| compound | space group | system | functional | remark | result | experiment |
|---|---|---|---|---|---|---|
| CoNiSi2 | Pmn21 | -1% biaxial strain in the (100) plane | PET-OMat-S (machine-learned potential) | - | E_strained − E_unstrained 0.946 meV/atom; mean in-plane stress (negative in compression) -0.994 GPa | - |
| CoPtPd2Si4 | Pm | lattice fixed to that of CoPtNi2Si4 | PBE | - | density of states N(E) averaged over approximately EF ± 0.2 eV 0.236 states/eV per atom | - |
| SnSi11 | C222 | (001)-plane biaxial strain: +1.5% | PBEsol | doubtful | E_strained − E_unstrained 4.962 meV/atom | - |
| CdH2O2 | - | atomically thin sheet | HSE06 | - | calculated min. direct gap 3.701 eV | - |
| GaAl2 | I4/mmm | under 4 GPa | PET-OMat-S (machine-learned potential) | without LO-TO splitting | highest optical phonon frequency at Γ 286 cm^-1 | - |
| KNbO3 | Pm-3m | (001)-plane biaxial strain: -2% | MACE-MPA-0 (machine-learned potential) | without LO-TO splitting | highest optical phonon frequency at Γ 500 cm^-1 | unstrained KNbO3 (cubic, Pm-3m): highest zone-centre phonon = 826 cm⁻¹ (710 K, LO3 mode, IR reflectance) |
| HfSi3C2Ge2 | Pm | - | r2SCAN | - | theoretical density 5.461 g/cm^3; avg. NN distance rNN 2.038 Å; cell parameter a 5.170 Å; lattice parameter b 3.586 Å; length of lattice vector c 7.090 Å; angle β between the conventional lattice vectors a and c 91.83 deg | - |
| Ba2TiRuO6 | Amm2 | - | HSE06 | doubtful | net spin moment 0.20 μB per atom | - |